## F-43m CuCl(110) on Pnma LaCrO3(001)
r2SCAN+rVV10 with HSE06 band edges results
hole barrier from CuCl into LaCrO3: 0.840 eV
electron barrier from LaCrO3 into CuCl: -1.20 eV

## KCl(100) on top of CaCd2Sb2(10-11)
r2SCAN+rVV10 results
interfacial work of separation: 0.336 J/m^2
shortest interatomic distance across the interface: 2.88 Å
interface dipole potential: -1.44 eV

## Fm-3m CaO(100) on P42/mnm MgTa2O6(100)
r2SCAN+rVV10 with HSE06 band edges results
hole barrier from CaO into MgTa2O6: 3.61 eV
electron barrier from MgTa2O6 into CaO: 4.48 eV

## tetragonal MnFe4CoRh2 [P4/nmm], (114) slab
r²SCAN results
surface energy γ: 2.31 J/m^2

## Pt(100) on top of KCl(100)
r2SCAN+rVV10 results
remark: this method failed a lab check: work of separation
interfacial work of separation: 0.578 J/m^2

## GaTe monolayer supported on VSe2
r2SCAN+rVV10 with HSE06 band edges results
remark: this method failed a lab check: a barrier's change between two contacts, against spectra
n-type Schottky barrier height: 1.42 eV
p-type Schottky barrier height: 0.705 eV

## IrGe(011) on top of AlN(11-20)
r2SCAN+rVV10 results
shortest interatomic distance across the interface: 1.98 Å
interface dipole potential: 0.695 eV

## Fe(110) on top of ZnAl2O4(110), coincidence cell 2
r2SCAN+rVV10 results
remark: this method failed a lab check: work of separation
interfacial work of separation: 1.83 J/m^2

## AlGaAs (18.75% Al)/In0.1875Ga0.8125As0.375P0.625, coherently strained to (001)-oriented GaAs
HSE06 with spin–orbit coupling results
electron barrier from Al0.1875Ga0.8125As into In0.1875Ga0.8125As0.375P0.625: 0.0400 eV
hole barrier from Al0.1875Ga0.8125As into In0.1875Ga0.8125As0.375P0.625: 0.115 eV
theoretical band gap of Al0.1875Ga0.8125As: 1.53 eV
theoretical band gap of In0.1875Ga0.8125As0.375P0.625: 1.69 eV

## In(110) on top of ZnGeN2(010)
r2SCAN+rVV10 results
remark: this method failed a lab check: work of separation
interfacial work of separation: 1.43 J/m^2

## Fm-3m ZrN(100) on Pmmn CuTe(001), fit 2
r2SCAN+rVV10 results
interfacial work of separation: 1.10 J/m^2
shortest interatomic distance across the interface: 3.05 Å
work function of ZrN minus that of CuTe: -2.49 eV

## tetragonal Na3CuTa2Sb2O12 [P42/n]
r²SCAN results
modulus of rigidity (G): 106 GPa
modulus of elasticity: 262 GPa

## rhombohedral GeTe(11-20) with a cubic ZnS(110) overlayer
r2SCAN+rVV10 with HSE06 band edges results
hole barrier from ZnS into GeTe: -1.73 eV
electron barrier from GeTe into ZnS: 0.971 eV

## KLaTe2(10-11) on top of tetragonal GeO2(100)
r2SCAN+rVV10 results
interfacial work of separation: 0.582 J/m^2
shortest interatomic distance across the interface: 2.44 Å
interface dipole potential: -1.93 eV

## K(110) on top of NaF(100), coincidence cell 2
r2SCAN+rVV10 results
shortest interatomic distance across the interface: 3.03 Å
interface dipole potential: 1.30 eV

## Pm-3m CoAl(100) on R-3c GaF3(11-20), fit 2
r2SCAN+rVV10 results
remark: this method failed a lab check: work of separation
interfacial work of separation: 2.64 J/m^2